Computed values

Formula  Space group  Method  rms displacement of Zr along c at 298 K [Å]  √⟨u_⊥c²⟩ of Zr at 298 K [Å]  rms displacement of Fe along c at 298 K [Å]  √⟨u_⊥c²⟩ of Fe at 298 K [Å]  rms displacement of Te along c at 298 K [Å]  √⟨u_⊥c²⟩ of Te at 298 K [Å]
Zr6FeTe2  P-62m  r²SCAN  0.084  0.072  0.089  0.088  0.067  0.069